Calculated properties

Pb7S3Se3Te (space group R3m), +2% biaxial strain in the (0001) plane, other dimensions held by r2SCAN → average nearest-neighbor distance 3.090 angstrom, shortest bond length from Te to its first coordination sphere 3.259 angstrom, longest Te bond length in the first coordination shell 3.259 angstrom
SC16 gallium(III) arsenide (space group Pa$\bar{3}$), -3% uniaxial strain along [111] by GFN1-xTB (tight binding) → energy relative to the unstrained structure 5.304 meV atom⁻¹, longitudinal stress in uniaxial tension (+) or compression (−) -2.541 GPa
YMn2C2 (space group I4/mmm) by MACE-MPA-0 (machine-learned potential) → lowest optical phonon frequency at Γ (imaginary shown as negative) 101.1 1/cm
tetragonal intermetallic HfRhIn$_5$ (space group P4/mmm), at 0.5 GPa by r2SCAN → DOS within ~0.2 eV of E$_F$ 0.375 states/eV per atom
orthorhombic vanadium molybdenum oxide (V$_2$MoO$_8$) (space group Cmm2), +1.5% uniaxial strain along [100], other dimensions held by evGW0@PBEsol (remark: doubtful: differences from other cells or methods may come from unequal k-meshes, smearings or other settings) → calculated E$_g$ 2.45 eV
rhombohedral Sr$_2$CuO$_2$I (space group R$\bar{3}$m) by r2SCAN (remark: without LO-TO splitting) → highest-frequency Γ mode without LO–TO splitting 651 1/cm
tetragonal ordered W$_{1.5}$Mo$_{1.5}$Pt (space group P$\bar{4}$m2), -2.4% biaxial strain in the (001) plane by optPBE-vdW → atomic volume 15.6 Å³ per atom
cubic chromium disulfide (space group Fd$\bar{3}$m) by LDA → atomic volume 15.8 Å³ per atom
rhombohedral Sc$_4$C$_3$P (space group R$\bar{3}$m) by PET-OMat-S (machine-learned potential) → E$_f$ -0.52 eV per atom
rhombohedral intermetallic Ag$_3$Ru$_4$ (space group R$\bar{3}$m), +2% biaxial strain in the (0001) plane by revTPSS → DOS within ~0.2 eV of E$_F$ 0.989 states/eV per atom
D019 Mn$_3$Sn by LDA → magnetization M 2.33 μB/atom
cubic manganese germanide (Mn$_3$Ge) (space group Pm$\bar{3}$m), +3% shear strain between [001] and [110] by PBEsol → average nearest-neighbor distance 2.514 angstrom, shortest bond length from Ge to its first coordination sphere 2.514 angstrom, longest Ge bond length in the first coordination shell 2.568 angstrom
AlB2-type chromium diboride, +3% biaxial strain in the (0001) plane, other dimensions held by r2SCAN (remark: doubtful) → energy relative to the unstrained structure 30.14 meV atom⁻¹, mean in-plane stress (negative in compression) 19.54 GPa
monoclinic Ga$_3$TeSe$_2$ (space group C2/m) by PET-OMat-S+D3(BJ) (machine-learned potential) → E$_f$ -0.45 eV per atom
tetragonal dysprosium platinum silicide (Dy$_2$Pt$_5$Si$_2$) (space group P4/mmm) by WC → spin polarization P close to the Fermi level -90.81 %, maximum atom-resolved spin moment 4.858 μB
orthorhombic scandium yttrium gallium nitride (Sc$_3$YGaN$_5$) (space group Imm2) by rSCAN (remark: doubtful) → electron band mass 0.30 m_e
orthorhombic ordered Mg$_{0.25}$Zn$_{0.75}$S$_{0.5}$Se$_{0.5}$ (space group Pmm2) by HSE06 → atomic volume 22.2 Å³ per atom
La2ZrN2Se2 (space group I4/mmm) by r2SCAN → E$_f$ -2.08 eV per atom
tetragonal ordered Sn$_{0.8}$Ge$_{0.2}$Te (space group I4), +2% biaxial strain in the (001) plane by r2SCAN → hole eff. mass (directional harmonic avg.) 0.136 m_e, energy relative to the unstrained structure 8.823 meV atom⁻¹, mean in-plane stress (negative in compression) 2.185 GPa
monoclinic C$_8$H$_6$N$_2$S$_6$ (space group P2$_1$/c) by r2SCAN → calculated lowest direct band-gap energy E$_{dir}$ 0.980 eV
monoclinic Ba$_3$Cu$_6$SiGe$_2$ (space group C2/m), +0.75% biaxial strain in the (001) plane by r2SCAN → atomic volume 22.0 Å³ per atom
Ca4RhGa3 (space group Pmm2) by PBEsol → atomic volume 24.6 Å³ per atom
orthorhombic yttrium platinum aluminum germanide (YPtAlGe) (space group Cmcm), -3% biaxial strain in the (001) plane by r2SCAN → atomic volume 18.8 Å³ per atom
cubic niobium aluminum fluoride (NbAlF$_3$) (space group Pm$\bar{3}$m), on the lattice of NbGaF3 by HSE06 → DOS within ~0.2 eV of E$_F$ 1.041 states/eV per atom